* trirutile lithium hexafluorogermanate (100) surface, film thickness 9.2 Å: r²SCAN+rVV10 electron affinity 4.26 eV